DFT results

NbH (Cccm) by DFT (r2SCAN) → electron occupation of the 4d subshell per niobium atom 4.3, centroid of the occupied Nb 4d PDOS (EF = 0) -2.68 eV, electron occupation of the 1s subshell per hydrogen atom 1.0, centroid of the occupied H 1s PDOS (EF = 0) -7.18 eV